First-principles data

Calculations on a neutral Ge vacancy (site 11 of 13) in Sn2Ge13Si in Cm (32-atom cell) with AM05 yield a density of electronic states g(E) within roughly 0.4 eV on either side of the Fermi level of 0.171 states/eV per atom.
Calculations on YRhBi2 in P4/nmm with r2SCAN+SOC yield a density of electronic states g(E) within roughly 0.4 eV on either side of the Fermi level of 0.660 states/eV per atom.
Calculations on Sn replacing Si in SiW2 in I4/mcm (1 in 8) with r2SCAN meta-GGA yield a density of electronic states g(E) within roughly 0.4 eV on either side of the Fermi level of 0.551 states/eV per atom.
Calculations on Ru replacing Ir in IrMnTi4 in P4/mmm (1 in 4) with DFT (PBEsol) yield a density of electronic states g(E) within roughly 0.4 eV on either side of the Fermi level of 1.224 states/eV per atom and a maximum atom-resolved spin moment of 0.000 μ_B.
With HSE06 hybrid DFT, we obtain for Ca replacing Zr in rock-salt zirconium carbide in Fm-3m (1 in 16) a density of electronic states g(E) within roughly 0.4 eV on either side of the Fermi level of 0.213 states/eV per atom.
With HISS, we obtain for B substituting for Se in a sheet of Pd2Te2SeS (1 in 4) a density of electronic states g(E) within roughly 0.4 eV on either side of the Fermi level of 0.271 states/eV per atom.
Calculations on Mo replacing W in D1a Ni4W (16.7% Mo) with HSE06 hybrid DFT yield a density of electronic states g(E) within roughly 0.4 eV on either side of the Fermi level of 0.538 states/eV per atom.
With DFT (PBEsol), we obtain for a neutral Ni vacancy (site 2 of 3) in PtNi5Al6 in Cmmm (36-atom cell) a density of electronic states g(E) within roughly 0.4 eV on either side of the Fermi level of 0.417 states/eV per atom.